DFT results

the gas-phase reaction Al(CH3)3 + Si(OH)3(Si(OH)3) → Al(Si(OH)3)(CH3)2 + Si(OH)3(CH3) (second reactant: a molecular model of an oxygen vacancy, which is an Si-Si bond; surface modeled: silica) was studied in ωB97X-D3(BJ) (remark: another of the model's groups binds in the highest saddle, which may lie too low), where its zero-point contribution to the transition-state enthalpy (relative to the separated reactants, singlet path, step 2 of 2) equals 12.0 kJ/mol.